{"formula": "SnC (tin carbide)", "sg": "P3m1, trigonal", "case": "(11-20) surface plane, 5.3 Å film", "xc": "DFT-LDA", "calculated band gap [eV]": 0.00}
{"formula": "HfMoN2 (hafnium molybdenum nitride)", "sg": "P-6m2, hexagonal", "case": "C on the N site, 25% C", "xc": "r2SCAN meta-GGA", "density of states within about 0.4 eV of the Fermi level [states/eV per atom]": 0.471}
{"formula": "Ga4Te2SeS", "sg": "P3m1, trigonal", "xc": "PBE+D3(BJ)", "lattice constant a [Å]": 3.896, "lattice constant c [Å]": 32.12}
{"formula": "Te", "case": "(001) slab, about 10 Å thick, with Se for the outermost Te", "xc": "PBE+SOC", "remark": "doubtful", "density of states within about 0.2 eV of the Fermi level [states/eV per atom]": 0.749}
{"formula": "TiVSi4 (titanium vanadium silicide)", "sg": "Amm2, orthorhombic", "case": "(010) surface plane, 8.7 Å film", "xc": "r2SCAN meta-GGA", "density of states within about 0.2 eV of the Fermi level [states/eV per atom]": 0.525}
{"formula": "(0001) ordered Hf0.25Zr0.75 surface", "sg": "P63/mmc, hexagonal", "case": "10.2 Å film", "xc": "DFT (PBEsol)", "work function [eV]": 4.34}
{"formula": "HfTiV2O8 (hafnium titanium vanadium oxide)", "sg": "P2, monoclinic", "xc": "DFT (PBE)", "density of states within about 0.4 eV of the Fermi level [states/eV per atom]": 0.387, "spin polarisation near the Fermi level [%]": 97.41, "largest spin moment on one atom [μB]": 1.076}
{"formula": "YLaGeI2", "sg": "R3m, rhombohedral", "case": "freestanding sheet, 2 layers", "xc": "PBE+D3(BJ)", "mean distance to the nearest neighbour [Å]": 3.058, "height between the outermost atoms [Å]": 17.91, "mean spacing of the layers [Å]": 10.60}
{"formula": "PtNi4Al5 intermetallic", "sg": "P4/mmm, tetragonal", "case": "(110) surface plane, 6.1 Å film", "xc": "PET-OMat-S (machine-learned potential)", "surface energy [J/m2]": 1.42}
{"formula": "Co2ZrSi2 (cobalt zirconium silicide)", "sg": "I4/mmm, tetragonal", "case": "neutral Si monovacancy, 25-atom cell", "xc": "DFT-LDA", "density of states within about 0.4 eV of the Fermi level [states/eV per atom]": 0.734}
{"formula": "NaAuO2 (sodium gold oxide)", "sg": "C2/m, monoclinic", "case": "(100) surface plane, 8.9 Å film", "xc": "MACE-MPA-0 (machine-learned potential)", "surface energy [J/m2]": 0.26}
{"formula": "(0001) C40 NbSi2 surface", "case": "6.6 Å film", "xc": "PET-OMAD-S (machine-learned potential)", "surface energy [J/m2]": 2.13}